DFT results

When the (110) surface of Ti3NbRu4 [P4/mmm] (10.8 Å film) is calculated with r2SCAN+rVV10, the electronic DOS in a window of about ±0.2 eV centered on the Fermi energy is 0.635 states/eV per atom.

When trigonal GeGaSbSe [P3m1] is calculated with DFT-LDA (remark: doubtful: it relaxed to a cell whose proportions differ from the given one's by over 8%), the V/N is 25.7 Å³/atom.